monoclinic HfO2 in P21/c, interstitial N, net spin 1 μB at charge 0 and 0 μB at charge -1 by DD-r²SCAN (remark: such barriers missed their lab check, and real ones can be far lower) => classical barrier for electron capture at charge state 0 (configuration-coordinate diagram) 0.76 eV, Marcus barrier for conduction-band electron capture by the 0 charge state 0.43 eV